DFT results

ωB97X-D3(BJ) predicts that gaseous MoO2I2 (name: diiododioxomolybdenum) has a net Hirshfeld charge on the Mo atom of 0.75 e, a Hirshfeld charge per O atom of -0.30 e and a Hirshfeld charge per I atom of -0.08 e. hybrid DFT (HSE06) gives Au substituting for Cu (Au_Cu) in cuprite (red copper oxide) a nearest-neighbour Au–O distance, charge state 0 of 2.01 Å and a displacement of Au from the lattice site in charge state 0 of 0.00 Å.